Simulation summary

| formula | theory | remark | ΔE of reaction with adsorbates at infinite separation [eV] |
|---|---|---|---|
| dissociation of adsorbed BHBr2 into adsorbed BBr2 and H on W(110) | r²SCAN+rVV10//rev-vdW-DF2 | not checked against measurements | 0.03 |